First-principles data

Within DFT-PBEsol, Cu migration along the Σ9 (221)[1-10] symmetrical tilt grain boundary in fcc Rh (remark: the same calculation in r2SCAN missed its lab check) is found to have an activation energy for diffusion along [1-10] (including any defect formation energy) of 1.98 eV, an activation energy for diffusion along [11-4] (including any defect formation energy) of 2.31 eV, a minimum activation energy over directions, referenced to bulk diffusion of -1.81 eV and an activation energy of the triple product sδD_gb minus that of bulk diffusion (easiest direction) of -1.94 eV.